Simulation summary

1. Cr₃Mo₃Ge₂ (space group R32, #155): r2SCAN meta-GGA density 9.084 g/cm^3, ⟨dNN⟩ 2.435 Å, lattice constant a 6.735 Å, lattice parameter c 8.224 Å, average distance from the Mo site to its 14 nearest neighbors 2.768 Å